SrPbTi2O6 in P4mm, Ta substituting for Ti, 12.5% Ta | vdW-DF-C09 (remark: doubtful) | total spin magnetic moment of the cell 0.037 Bohr magnetons | highest spin moment of any atom 0.006 Bohr magnetons
W in Im-3m, (111) surface, 3.6 Å film | SevenNet-0 (machine-learned potential) | γ_surf 4.8 J/m^2 [observed: W (Im-3m): mean surface energy 2.9 J/m²]
Sn2Pb3Ge5 in C2 | MACE-MPA-0 (machine-learned potential) | G_VRH 14.07 GPa | polycrystalline Young's modulus (Hill) 37.16 GPa | Γ-point frequency of the computational cell's topmost phonon branch 175.4 cm-1
Hf2TiS6, neutral Hf vacancy in a sheet, 36-atom cell | PBEsol | thickness between the outermost atoms 2.902 Å | average outward movement of the atoms coordinating the defect site -0.031 Å | largest displacement of a host atom 0.095 Å
L21 CrFe2Al, (1 1 0) face, 7.9 Å thin film | PBE (remark: doubtful) | vacuum work function 4.6 eV
HfZrTiN3 in Imm2, (0 1 0) face, 8.9 Å thin film | r²SCAN | electronic density of states near the Fermi level (within about 0.2 eV) 0.437 states/eV per atom
HfNI in R-3m | LDA | average electron effective mass 1.03 m0
PdSeS in Pca21, neutral Pd interstitial, 24-atom cell | r²SCAN | calculated energy separation between the highest filled and lowest empty states 0.000 eV